Computed values

Compound & System & Functional & Remark & Result \\
\hline
Ru-for-Ni substitution in amorphous Ni55W45 & mean over sites & PBEsol on r2SCAN geometries & not checked against measurements; a learned potential made the glass; sites were chosen for an easy hop of the host's atom & dopant–vacancy pair binding energy, adjacent Ni vacancy, positive if attractive -0.03 eV \\
Rh-for-Ni substitution in amorphous Ni55W45 & mean over sites & RPBE on r2SCAN geometries & not checked against measurements; a learned potential made the glass; sites were chosen for an easy hop of the host's atom & dopant–vacancy pair binding energy, adjacent Ni vacancy, positive if attractive 0.06 eV \\
Al-for-Ni substitution in amorphous Ni60Nb40 & mean over sites & RPBE on r2SCAN geometries & not checked against measurements; a learned potential made the glass; only 1 site gave a value; sites were chosen for an easy hop of the host's atom & dopant–vacancy pair binding energy, adjacent Ni vacancy, positive if attractive 0.05 eV; energy barrier for hopping into an adjacent Ni vacancy 0.03 eV \\
Al-for-Ni substitution in amorphous Ni50Ta50 & mean over sites & PBEsol on r2SCAN geometries & not checked against measurements; a learned potential made the glass; only 2 sites gave a value; sites were chosen for an easy hop of the host's atom & dopant–vacancy pair binding energy, adjacent Ni vacancy, positive if attractive -0.11 eV; energy barrier for hopping into an adjacent Ni vacancy 1.62 eV \\